With DD-RSH-CAM, we obtain for substitutional Ru on the Sc site (Ru_Sc) in ordered Sc0.125Al0.875N (space group Cm, no. 8) (an ordered alloy) (remark: less sure for a partly filled d or f shell) a (0/−1) level relative to the valence band maximum of 3.92 eV, a (0/−1) level's depth below the conduction band minimum of 2.10 eV, a (−1/−2) level relative to the valence band maximum of 5.05 eV and a (−1/−2) level's depth below the conduction band minimum of 0.97 eV. With scalar-relativistic Hartree-Fock, we obtain for an isolated neutral Co–Bi atom pair (lowest electronic state found, relative to the separate atoms) (remark: not checked against measurements) a V(r = 0.35 Å) of 7961.2 eV, a V(r = 0.4 Å) of 5456.7 eV, a V(r = 0.45 Å) of 3868.7 eV, a V(r = 0.5 Å) of 2797.2 eV, a V(r = 0.6 Å) of 1492.0 eV and a V(r = 0.7 Å) of 837.7 eV. Calculations on W3/Si0.5Ge0.5(100)-(2×1):H (one H per surface dimer atom) (lowest form found, including any reaction with the surface) with r2SCAN+rVV10 (remark: this method missed its lab check; an atom lies within the surface; it reacts with the surface, and a lower structure may well be missing) yield an E_b/n relative to isolated adatoms (positive = attractive) of 1.65 eV, a per-atom energy with the bulk metal as zero of 2.58 eV and an E_b = (E_slab + n E_atom − E_cluster/slab)/n of 5.78 eV. Calculations on an O atom (neighbours Ga at 1.83 Å (which has 3 O), Zn at 2.01 Å (4 O), In at 2.23 Å (6 O), Zn at 2.50 Å (5 O); 2.92 Å from the defect) at an O vacancy (charge +1; the missing O was bonded to 1 Ga and 2 Zn; nearest metals Ga at 1.9 Å, Zn at 2.1 Å, Zn at 2.5 Å, Zn at 3.2 Å and Ga at 3.3 Å) in amorphous In-Ga-Zn oxide (In:Ga:Zn = 1:1:2) with HSE06 on r2SCAN geometries (remark: not checked against measurements; a learned potential made the glass; this form is never the stable one in HSE06) yield an isotropic component of the ¹⁷O hyperfine tensor of -39.6 MHz, a principal value of A(¹⁷O) with the smallest magnitude of -29.5 MHz, a ¹⁷O hyperfine coupling A_yy (intermediate-magnitude principal value) of -29.9 MHz and a largest-magnitude principal component of the oxygen-17 hyperfine interaction of -59.4 MHz. Calculations on H interstitial near the m-ZrO2(001)/a-SiO2 interface (0.9 Å into the amorphous SiO2 from interface 1, bonded to 1 O at charge +1, bonded to 1 Si at charge -1) with HSE (remark: one site in one model; the H stays a proton, with its electrons on the stack's own atoms; this method missed its lab check) yield a 91Zr isotropic hyperfine interaction at the main spin-bearing atom, charge state 0 of 77.6 MHz. Calculations on Cl substituting for Si at the coincidence interface of tetragonal MoSi2(110) with β-Si3N4(0001) (one solute atom per 0.53 nm², matched at 3:1 surface cells, rotated by 29.9°, Si3N4 strained by 3.1% and 2.8%) with RPBE (remark: the same calculation in r2SCAN missed its lab check; an idealized interface, with no sites tried inside the Si3N4; the fracture surfaces are metastable) yield a Rice-Wang change in work of separation per solute atom, solute on the MoSi2 fracture surface (negative if embrittling) of -1.63 eV. With optB88-vdW//rev-vdW-DF2, we obtain for Ru(0001) with adsorbed CH3C(C)C(C)CHCHCC (remark: the same calculation in rev-vdW-DF2 missed its lab check) a formation energy w.r.t. CH4(g) + H2(g) of 8.91 eV. With ωB97M-V//ωB97X-D3(BJ), we obtain for gaseous AlCl2(PH3) (name: dichloro(phosphine)aluminium) (remark: not checked against measurements) a vertical ionization energy of 7.29 eV, an adiabatic ionization energy (AIE) of 6.18 eV, a vertical EA of 1.11 eV, an adiabatic EA with the anion optimized to a complex of weakly interacting fragments of 2.13 eV and an anion VDE (anion is a weakly bound complex of fragments) of 3.07 eV.